Crystal  Symmetry  System  Theory  Remark  Result
CoB4  Pnnm  -  revPBE  -  DOS within ~0.2 eV of EF 0.434 states/eV per atom
tetragonal ordered Sc0.8In0.2N  I4/m, #87  Mn_Sc, 1-in-12 replacement  PBE  doubtful: the moment doesn't fit the electron count, so bands are partly filled on this k-mesh  computed max. energy gap near EF 0.667 eV; computed energy gap between occupied and unoccupied states 0.000 eV
cubic ordered CuI0.75Cl0.25  P-43m, #215  -  PBEsol  -  volume 24.3 Å³/atom
rock-salt cadmium sulfide(001) surface  -  5.4 Å thin film  LAK  doubtful: it includes the strain energy of another functional's geometry  specific surface energy 0.28 J/m2